MoN(ads) on Mo(111) | r²SCAN+rVV10//rev-vdW-DF2 (remark: the same calculation in rev-vdW-DF2 missed its lab check) | formation energy with Mo(s), NH₃(g) and H₂(g) as reference states: -0.17 eV
C(C)CCCHCHCH ring adsorbed on Ru(10-15) | r²SCAN+rVV10//rev-vdW-DF2 (remark: the same calculation in rev-vdW-DF2 missed its lab check) | formation energy relative to CH₄(g) and H₂(g): 7.39 eV
substitutional F at the O site in amorphous InGaZnO₄, E_F at the CB minimum, chemical potentials set to half the F₂ and O₂ energies, oxygen site previously 1.82 Å from Ga, 2.01 Å from Zn and 2.11 Å from In | HSE06 (relaxed in HSE06) (remark: a learned potential made the glass; not checked against measurements; one site in one model) | E_form, charge state +1: -0.54 eV
SiCl3 adsorbed on Rh(111) | r²SCAN+rVV10//rev-vdW-DF2 (remark: the same calculation in rev-vdW-DF2 missed its lab check; the slab's lower magnetic state isn't used) | formation energy relative to HCl(g), SiH₄(g) and H₂(g): -4.64 eV